When Ba2LiNaH6 (space group R-3m, #166) is calculated with r²SCAN, the density is 3.69 g/cm³, the energy above competing phases is 31 meV/atom and the cohesive energy is 2.61 eV/atom.

When AcPb2KO6 (space group Pmn21, #31) is calculated with r²SCAN, the calculated least direct gap is 0.74 eV.